| Formula | Symmetry | System | Functional | Remark | Result | observed |
|---|---|---|---|---|---|---|
| AlFeMo | #107 | - | DFT (PBE) | - | density of states within about 0.2 eV of the Fermi level 0.727 states/eV per atom; mean Fermi velocity 2.951 10⁵ m/s | - |
| N$_3$Ta$_2$V | #174 | - | DFT (PBE) | doubtful | density of states within about 0.2 eV of the Fermi level 0.184 states/eV per atom | - |
| CuH$_2$InO$_2$ | #115 | at 2 GPa | r2SCAN+rVV10 | doubtful | density of states within about 0.2 eV of the Fermi level 0.080 states/eV per atom | - |
| TaWRh6 | P4/mmm | - | DFT (PBE) | - | density of states within about 0.2 eV of the Fermi level 0.574 states/eV per atom; shear modulus (Hill average) 163.1 GPa; Young's modulus (Hill average) 409.1 GPa; elastic constant C11 444.4 GPa; elastic constant C12 194.6 GPa; elastic constant C13 194.0 GPa | - |
| TiTaCo6 | P4/mmm | +3.6% uniaxial strain along [100], other dimensions held | SCAN | - | density of states within about 0.2 eV of the Fermi level 0.717 states/eV per atom | - |
| theta-Ni$_2$Si | - | - | DFT (PBE) | - | density of states within about 0.2 eV of the Fermi level 0.578 states/eV per atom | - |
| fcc Pt | - | - | DFT-LDA | - | density of states within about 0.2 eV of the Fermi level 1.719 states/eV per atom; mean Fermi velocity 4.478 10⁵ m/s; shear modulus (Hill average) 71.20 GPa; Young's modulus (Hill average) 198.1 GPa; elastic constant C11 374.4 GPa; elastic constant C12 266.4 GPa | shear modulus = 63 GPa, Young's modulus = 167 GPa (polycrystal, drawn), C11 = 346.7 GPa (single crystal, 300 K), C12 = 251 GPa (fcc) |
| Al$_2$CoNi | #123 | +2.4% biaxial strain in the (100) plane | DFT (PBEsol) | - | density of states within about 0.2 eV of the Fermi level 0.547 states/eV per atom; mean Fermi velocity 3.996 10⁵ m/s; energy relative to the unstrained cell 9.357 meV/atom; mean in-plane stress, positive in tension 5.773 GPa | - |